Computed values

Q: What does RPBE ΔSCF on r2SCAN+rVV10 geometries give for a C atom (in C4H9S; bonded to 2 H, C and S) of reacted BuSH (split into C4H9S (on Ru) and H (on Ru)) on clean RuAl(110) slab (coverage 1.00 per nm²) (remark: its lab check passed, but had no case like this; other products may be lower)?
A: The carbon 1s electron binding energy below the Fermi level after calibration against a single experimental peak is 284.48 eV.

Q: What does RPBE ΔSCF on r2SCAN+rVV10 geometries give for a C atom (in C2H5; bonded to 3 H and C) of reacted AlEt3 (split into C4H10Al (on O) and C2H5 (on Mo)) on p(2×1)-O/Mo(110) (0.5 ML, threefold hollow) (coverage 0.89 per nm²) (remark: its lab check passed, but had no case like this; other products may be lower)?
A: The carbon 1s electron binding energy below the Fermi level after calibration against a single experimental peak is 284.22 eV.

Task: estimate the RPBE ΔSCF on r2SCAN+rVV10 geometries result for a C atom (bonded to 3 H and Si; C-Si 1.87 Å; one of 3 alike) of intact adsorbed SiMe4 on Ru(0001), with a quarter layer of O in hcp hollows (2×2) (coverage 0.99 per nm²) (remark: its lab check passed, but had no case like this; the hole is probably overscreened in this small cell).
Answer: carbon 1s electron binding energy below the Fermi level after calibration against a single experimental peak 283.95 eV

Q: What does HSE06 ΔSCF on r2SCAN+rVV10 geometries give for a C atom (bonded to 3 H and Al) of intact adsorbed AlMeCl2 on amorphous Al2O3 bearing 7.2 OH groups per square nanometer (coverage 0.90 per nm²) (remark: its lab check passed, but had no case like this; one small patch, and a learned potential made the glass; the surface is metastable, as it has a lower form)?
A: The E_B(C 1s) (adsorbate-free surface E_vac = 0, calibrated to one experimental line) is 288.78 eV.

Q: What does r2SCAN ΔSCF on r2SCAN+rVV10 geometries give for a C atom (bonded to H and 3 F) of intact adsorbed CHF3 on bare C54-TiSi2(001) (coverage 0.64 per nm²) (remark: its lab check passed, but had no case like this; the thin slab distorts; the surface is metastable, as it has a lower form)?
A: The carbon 1s electron binding energy below the Fermi level after calibration against a single experimental peak is 292.72 eV.

Task: estimate the PBEsol ΔSCF on r2SCAN+rVV10 geometries result for a C atom (bonded to H, C and N; one of 2 alike) of intact adsorbed 1,3-dimethylimidazol-2-ylidene on Si0.5Ge0.5(100)-(2×1), with one H on each dimer atom (coverage 0.82 per nm²) (remark: one random arrangement of the alloy; at best metastable, as a reacted form is lower; a bond of the surface opens; less sure, as electrons probably drifted into a level that the hole pulls down).
Answer: E_B(C 1s) (adsorbate-free surface E_vac = 0, calibrated to one experimental line) 291.60 eV

Task: estimate the PBEsol ΔSCF on r2SCAN+rVV10 geometries result for a C atom (in C4H11O2Si; bonded to 3 H and C) of the adsorbed product of the step O-Si(nPr)(OMe)2* + H2O → O-Si(nPr)(OH)(OMe)* + MeOH (earlier: Si(nPr)(OMe)3 binds at O-H and loses OMe as MeOH) on (101) surface of α-cristobalite SiO2 with a single-silanol density of 4.9 nm⁻² (coverage 0.61 per nm²) (remark: its lab check passed, but had no case like this; the product may have lower forms).
Answer: E_B(C 1s) (adsorbate-free surface E_vac = 0, calibrated to one experimental line) 290.05 eV

Q: What does PBEsol ΔSCF on r2SCAN+rVV10 geometries give for a C atom (in C10H24MoN3; bonded to N and 3 C; C-N 1.44 Å, C-C 1.53 to 1.54 Å) of the adsorbed product of the step O-H* + Mo(NtBu)2(NMe2)2 → O-Mo(NtBu)2(NMe2)* + HNMe2 on hydroxylated monoclinic HfO2(-111) surface (2.3 terminal OH/nm², 2.3 bridging OH/nm²) (coverage 0.76 per nm²) (remark: its lab check passed, but had no case like this; the product may have lower forms)?
A: The E_B(C 1s) (adsorbate-free surface E_vac = 0, calibrated to one experimental line) is 291.41 eV.

Q: What does PBEsol ΔSCF on r2SCAN+rVV10 geometries give for a C atom (bonded to 3 H and C; one of 12 alike) of gaseous tetrakis(tert-butoxo)tin (Sn(OtBu)4) (isolated molecule)?
A: The C 1s BE (vs. E_vac, one-point calibration to experiment) is 290.09 eV and the carbon 1s core-electron binding energy shift (ΔCEBE) from C bonded to 4 H in gaseous CH4 is -0.75 eV.

Q: What does PBEsol ΔSCF on r2SCAN+rVV10 geometries give for a C atom (bonded to 3 H and C; C-C 1.51 Å) of intact adsorbed AlMe2(OiPr) on pristine surface of amorphous InGaZnO4 (coverage 0.86 per nm²) (remark: its lab check passed, but had no case like this; one small patch, and a learned potential made the glass)?
A: The E_B(C 1s) (adsorbate-free surface E_vac = 0, calibrated to one experimental line) is 290.34 eV.

Q: What does PBEsol ΔSCF on r2SCAN+rVV10 geometries give for a C atom (in C6H16HfN2; bonded to 2 H, N and C; one of 2 alike) of the adsorbed product of the step N-H* + N-Hf(NEtMe)3* → (N)2Hf(NEtMe)2* + HNEtMe (earlier: Hf(NEtMe)4 binds at N-H and loses NEtMe as HNEtMe) on β-Si3N4(0001) with 6.0 NH2 and 6.0 NH per nm² (coverage 0.67 per nm²) (remark: its lab check passed, but had no case like this; the product may have lower forms)?
A: The E_B(C 1s) (adsorbate-free surface E_vac = 0, calibrated to one experimental line) is 289.41 eV.

Q: What does PBEsol ΔSCF on r2SCAN+rVV10 geometries give for a C atom (bonded to 2 H and 2 F) of gaseous difluoromethane (CH2F2) (isolated molecule)?
A: The C 1s BE (vs. E_vac, one-point calibration to experiment) is 296.21 eV and the carbon 1s core-electron binding energy shift (ΔCEBE) from C bonded to 4 H in gaseous CH4 is 5.37 eV.

Task: estimate the PBEsol ΔSCF on r2SCAN+rVV10 geometries result for a C atom (in C14H17Ru; bonded to 3 H and C) of the adsorbed product of the step Ru(EtCp)2 → C14H17Ru* + H* (Ru(EtCp)2 dissociates at a C-H bond of an ethyl's CH3) on Ir(111), with a quarter layer of O in fcc hollows (2×2) (coverage 0.98 per nm²) (remark: its lab check passed, but had no case like this; the product may have lower forms).
Answer: carbon 1s electron binding energy below the Fermi level after calibration against a single experimental peak 284.25 eV

Q: What does r2SCAN ΔSCF on r2SCAN+rVV10 geometries give for a C atom (bonded to O and 3 C; one of 2 alike) of gaseous bis(1-dimethylamino-2-methyl-2-propoxo)tin (Sn(dmamp)2) (isolated molecule)?
A: The C 1s BE (vs. E_vac, one-point calibration to experiment) is 291.16 eV, the carbon 1s core-electron binding energy shift (ΔCEBE) from C bonded to 4 H in gaseous CH4 is 0.32 eV, the C 1s BE shift, initial-state part (reference: C bonded to 4 H in gas-phase CH4) is 1.72 eV and the C 1s final-state shift (screening part only) vs. C bonded to 4 H in CH4(g) is -1.40 eV.

Q: What does r2SCAN ΔSCF on r2SCAN+rVV10 geometries give for a C atom (bonded to O and W, and to 2 Si and Co of the surface) of intact adsorbed W(CO)6 on bare CoSi2(111), ending in a Si-Co-Si trilayer (coverage 0.91 per nm²) (remark: its lab check passed, but had no case like this; partly dissociated, with a bond stretched by over 18%; at best metastable, as a reacted form is lower)?
A: The carbon 1s electron binding energy below the Fermi level after calibration against a single experimental peak is 284.56 eV.

Task: estimate the r2SCAN ΔSCF on r2SCAN+rVV10 geometries result for a C atom (in C11H21O2; bonded to H, O and 2 C) of reacted 2,2,6,6-tetramethyl-3,5-heptanedione (enol) (turned into C11H21O2 (with H from the slab, on Si)) on Si(100)-(2×1) with the dangling bond of every dimer atom saturated by one H (coverage 0.42 per nm²) (remark: its lab check passed, but had no case like this; other products may be lower).
Answer: E_B(C 1s) (adsorbate-free surface E_vac = 0, calibrated to one experimental line) 290.78 eV

Q: What does PBEsol ΔSCF on r2SCAN+rVV10 geometries give for a C atom (in C2H6ClSi; bonded to 3 H and Si; one of 2 alike) of reacted SiMe2Cl2 (split into C2H6ClSi (on Cu) and Cl (on Cu)) on bare Cu(111) (coverage 1.14 per nm²) (remark: its lab check passed, but had no case like this; other products may be lower)?
A: The carbon 1s electron binding energy below the Fermi level after calibration against a single experimental peak is 283.69 eV.

Task: estimate the RPBE ΔSCF on r2SCAN+rVV10 geometries result for a C atom (bonded to H, 2 C and Mg; one of 5 alike) of intact adsorbed MgCp2 on pristine Rh(111) (coverage 1.01 per nm²) (remark: its lab check passed, but had no case like this; partly dissociated, with a bond stretched by over 18%; at best metastable, as a reacted form is lower; a charge-transfer final state, so the main line may lie higher).
Answer: carbon 1s electron binding energy below the Fermi level after calibration against a single experimental peak 284.32 eV

Task: estimate the PBEsol ΔSCF on r2SCAN+rVV10 geometries result for a C atom (bonded to 2 O, and to N of the surface) of intact adsorbed CO2 on clean TiN(100) slab (coverage 0.86 per nm²) (remark: its lab check passed, but had no case like this).
Answer: carbon 1s electron binding energy below the Fermi level after calibration against a single experimental peak 288.00 eV

Task: estimate the PBEsol ΔSCF on r2SCAN+rVV10 geometries result for a C atom (bonded to 3 H and Si; one of 3 alike) of intact adsorbed SiMe3(OMe) on clean NiAl(110) slab (coverage 1.08 per nm²) (remark: its lab check passed, but had no case like this; the hole is probably overscreened in this small cell).
Answer: carbon 1s electron binding energy below the Fermi level after calibration against a single experimental peak 284.73 eV

Task: estimate the RPBE ΔSCF on r2SCAN+rVV10 geometries result for a C atom (bonded to 3 H and Al) of intact adsorbed AlMe2Cl on bare NiSi(010), in the setting Pnma, whose b is the shortest axis (coverage 0.89 per nm²) (remark: its lab check passed, but had no case like this; the thin slab distorts; the surface is metastable, as it has a lower form; at best metastable, as a reacted form is lower).
Answer: carbon 1s electron binding energy below the Fermi level after calibration against a single experimental peak 283.64 eV

Task: estimate the r2SCAN ΔSCF on r2SCAN+rVV10 geometries result for a C atom (in C3H9Si; bonded to 3 H and Si; C-Si 1.92 Å) of reacted SiMe3(NHSiMe3) (split into C3H10NSi (on Ta) and C3H9Si (on Ta)) on distorted, bare (100) slab of cubic TaN (coverage 0.65 per nm²) (remark: its lab check passed, but had no case like this; the thin slab distorts; the surface is metastable, as it has a lower form; the slab is probably too thin, so it may be 0.4 eV off; other products may be lower).
Answer: carbon 1s electron binding energy below the Fermi level after calibration against a single experimental peak 284.55 eV